Computed values

Within r2SCAN+rVV10, ThP$_2$S$_6$ (P4$_2$/m, No. 84) is found to have a bulk modulus of 24 GPa.

Within r2SCAN meta-GGA, SrAg2InGe (Imm2) is found to have a bulk modulus of 60 GPa.